[optB88-vdW] CdAlF5 (Immm) (remark: doubtful): hole conductivity effective mass (directional harmonic mean) = 4.092 m_0
[r²SCAN+D3(BJ)] C18H8N4O2 (C2/m), +2% uniaxial strain along [100] (remark: doubtful): hole conductivity effective mass (directional harmonic mean) = 1.920 m_0